Computed values

CrHgO2 (R-3m), spins parallel | PBEsol | DOS within ~0.4 eV of EF: 0.496 states/eV per atom | spin polarisation near the Fermi level: 85.94 % | largest atomic spin magnetic moment: 2.335 μB
LaCoAl4 (Cmcm) | WC | DOS within ~0.4 eV of EF: 0.450 states/eV per atom
VZr3Se5Te3 (P3m1), on the lattice of VPt3Se5Te3 | rVV10 | DOS within ~0.4 eV of EF: 0.456 states/eV per atom | spin polarisation near the Fermi level: 39.58 % | largest atomic spin magnetic moment: 1.525 μB
B5Al3PSb7 (Pmm2, orthorhombic) | PBEsol | DOS within ~0.4 eV of EF: 0.105 states/eV per atom
Sn2Se3Te (P-6m2, hexagonal) | r²SCAN | DOS within ~0.4 eV of EF: 0.422 states/eV per atom
RhHfP (Pnma, orthorhombic), (001)-plane biaxial strain: +3% | PBEsol (remark: doubtful) | DOS within ~0.4 eV of EF: 0.249 states/eV per atom
V2KS2O (P4/mmm, tetragonal), (001)-plane biaxial strain: +0.8% | HSE06 | DOS within ~0.4 eV of EF: 0.151 states/eV per atom | largest atomic spin magnetic moment: 1.854 μB | E(ε) − E(0): 1.820 meV atom⁻¹ | average in-plane stress (tensile positive): 1.952 GPa
FeCoNi6 (Cmcm), +1% biaxial strain in the (010) plane, other dimensions held | HSE06 | DOS within ~0.4 eV of EF: 0.303 states/eV per atom | spin polarisation near the Fermi level: -28.90 % | largest atomic spin magnetic moment: 3.424 μB